crystal	space group	system	functional	remark	energy relative to the Pnma structure [meV/atom]
HfSe2	Pa-3	-	WC	doubtful: it includes the strain energy of another functional's geometry	115.9
WP	P63/mmc	-	HSEsol	doubtful: it includes the strain energy of another functional's geometry	808.6
ZrPdSi	P63mc	-	WC	doubtful: it includes the strain energy of another functional's geometry	140.5
LiVPO5	C2/m	-	LDA	doubtful: it includes the strain energy of another functional's geometry	106.4
RhGe	F-43m	-	SevenNet-l3i5 (machine-learned potential)	-	667.1
CSe2	Pna21	-	r2SCAN+rVV10	-	4.91
TlPbBr3	I4/mcm	-	PET-OMAD-S (machine-learned potential)	-	59.39
beta-SnSe	-	-	r2SCAN+rVV10	-	15.62
TaCo	R-3m	-	PET-OMat-S (machine-learned potential)	-	431.3
CO2	Pnma	started as Pna21	SCAN	doubtful: it includes the strain energy of another functional's geometry	-0.03
Np	Im-3m	-	PBEsol+SOC	doubtful: it includes the strain energy of another functional's geometry	384.3
HfPtGe	P-62m	-	PET-MAD-S 1.6 (machine-learned potential)	-	42.45
NbNiSi	Imm2	-	vdW-DF-cx	doubtful: it includes the strain energy of another functional's geometry	74.25
ScPdGa	P63/mmc	-	HSE06	doubtful: it includes the strain energy of another functional's geometry	4.43
USb2	P4/nmm	-	LDA	not the ground state; doubtful: it includes the strain energy of another functional's geometry	-47.88
TiPtSi	P63mc	-	rev-vdW-DF2	doubtful: it includes the strain energy of another functional's geometry	77.33